First-principles data

At the HSE06 hybrid DFT level, BaMnFeP₂ [I4̄m2] (remark: doubtful: it includes the strain energy of another functional's geometry) shows an enthalpy of formation of -0.67 eV per atom.
According to PET-OMat-S (machine-learned potential), CuGa4 [P3121] has a C44 of 12.72 GPa, a maximum zone-centre phonon frequency ω_max of the modelled cell of 199.0 1/cm, a Poisson's ratio ν_H in the Hill approximation of 0.389, a polycrystalline longitudinal sound velocity of 3.410 km/s, an aggregate shear-wave velocity V_S of 1.454 km/s and a Debye temperature derived from elastic moduli of 188.3 K.
According to HISS+SOC, TlCO₂H [Pnna] has a calculated minimum direct band gap of 4.889 eV.
At the HSE06+D3 level, an ultrathin sheet of LiScI₄ [C2/m] (2-layer) (remark: doubtful) shows a harmonic mean of the directional hole effective masses of 0.725 mₑ.